Computed values

With TASK on r2SCAN geometries, we obtain for wurtzite CdSe (P63mc) with an In-for-Cd substitution level of 1.39%, 2.4×10²⁰ per cm³ (periodically arranged neutral impurities, cell dimensions from r2SCAN+rVV10 for the undoped crystal, no spin-orbit interaction) (remark: the same calculation in HSE06 missed its lab check) an E_F − E_V of 2.653 eV, a shift of the absorption edge to higher energy of 0.663 eV, an electron optical mass of 0.309 m0 and an unscreened free-carrier plasma energy of 1.04 eV. With rev-vdW-DF2, we obtain for a 6-atom Ru cluster on Si(111), with one CH3 on each top Si atom (unreacted with the surface) (remark: the same calculation in r2SCAN+rVV10 missed its lab check; may include a change of the surface itself; an atom lies within the surface; the lowest form lies wholly beneath the top layer; the flat form isn't level) an E(heaped or upright) − E(flat-lying) of 0.91 eV. Calculations on Pd(i) diffusion in zircon-type ZrSiO4 (path: the lowest for long-range travel along one line, charge 0) with HSE06 hybrid DFT (remark: a rival form or path lies close; not checked against measurements) yield a volume of migration, defined as +∂E_m/∂p of -0.3 Å3, a strain derivative of the migration barrier for biaxial strain in the (001) plane (tensile positive) of 3 meV/% and a strain derivative of the migration barrier for uniaxial stress along [100] (tensile strain positive) of 2 meV/%. With optB86b-vdW on r2SCAN geometries, we obtain for vacancy-mediated Sc diffusion in tetragonal Nb4N3 [I4/mmm, No. 139] (Nb-site species + V_Nb pair, chemical-potential range cut off by elemental precipitation or spontaneous vacancies, stability against other compounds not imposed) (remark: the same calculation in r2SCAN missed its lab check; diffusion in real samples may be far faster) an activation energy of diffusion with equilibrium vacancies, Nb-rich of 5.70 eV and an activation energy of diffusion with equilibrium vacancies, N-rich of 3.69 eV. Calculations on a W atom (bonded to 12 W at 2.61 to 3.30 Å; 3.4 Å from the defect's centre; 1.5 Å into the electrode from the electrode's outer plane that the polarization points towards) at Al on W's site (0.6 Å outside the electrode's outer plane that the polarization points towards) in a stack of orthorhombic Hf0.5Zr0.5O2 capacitor with W(001) electrodes and 6.0 excess oxygen atoms per nm² with LAK ΔSCF on r2SCAN geometries (remark: atoms' shifts narrowly missed their lab check; one small model of the interface; the stack has a lower, rebuilt form) yield a W 4f7/2 XPS peak position in binding energy (E_F = 0, calibrated to one measured peak) of 31.00 eV and a ΔE_B(W 4f) relative to the electrode-interior average without the defect of -0.03 eV. Calculations on the gas-phase dissociative electron attachment e⁻ + Nb(NH2)5 → Nb(NH2)4 + NH2⁻ with CCSD(T)//ωB97X-D3(BJ) (remark: not checked against measurements) yield a 0 K thermochemical limit for the reaction of 2.14 eV. Calculations on the etch step *ReCl2 + *Cl → ReCl3(g) (the Re is an adatom, and takes Cl from the terrace) on Re(0001) with 3.8 Cl per nm² on its terrace (1.05 nm² cell) with RPBE//r2SCAN+rVV10 (remark: not checked against measurements; the open-shell product is less sure) yield a net reaction energy after product desorption of 4.14 eV and a product desorption energy of 3.61 eV. Calculations on an ordered monolayer of the sulfonic acid C18H38O3S (R-SO3H → RSO3* + H*, R = octadecyl, H* on a surface anion) on unfunctionalized GaN(10-10) (2.43 × 10¹⁴ molecules/cm², 2 per cell) with rev-vdW-DF2 (remark: this kind of calculation missed its lab check; such changes were mostly too negative) yield a surface-dipole contribution to the work function change on coating (vacuum-level step, no band bending) of -0.44 eV.